1. Na2TcI6 (P-31m): r²SCAN+rVV10 formation energy from the elements -0.69 eV per atom
2. KSiF₅·H₂O (Cm, #8): r²SCAN+rVV10 formation energy from the elements -2.75 eV per atom